rubidium hexafluorosilicate (space group Fm-3m) | HSE06@PBE | computed bandgap: 9.6 eV
titanium, (10-10)-oriented slab, thickness ≈ 13 Å | PBE | WF: 3.9 eV
calcium nitride bromide (space group R-3m), neutral bromine self-interstitial (Br(i)), biaxial ε_∥ = +2.25%, (0001) plane in the ordered lattice's basis, cell size 28 atoms, μ_i at pure-element values | PBE+D4 (remark: doubtful: it includes the strain energy of another functional's geometry) | ΔE_f: 2.4 eV
MgZn3S2Se2 (space group P3m1), Cu substituting for Zn (next to 4 Se), 1 in 12 | MACE-MPA-0+D3(BJ) (machine-learned potential) | energy of substitution: 1.5 eV
WReSe4 (space group Cm), sheet, 1 layer | PET-OMat-S (machine-learned potential) (remark: doubtful: it includes the strain energy of another functional's geometry) | heat of formation: -0.3 eV per atom
rutile GeO2 (space group P42/mnm), neutral O vacancy, 48-atom cell | PBEsol | mean radial displacement of the defect's first coordination shell (positive outward): -0.009 Å | maximum change in position of a host atom: 0.164 Å
rubidium trisulfide(100) surface (space group Cmc2_1), 11.0 Å thin film | PBEsol | CBM depth below vacuum: 3.1 eV
beta-cristobalite SiO2 (space group I-42d), (110) surface, 12.5 Å film | revPBE+D3(BJ) | computed bandgap: 3.9 eV; vs measured: bulk SiO2 (phase not stated): band gap = 9.0 eV (300 K)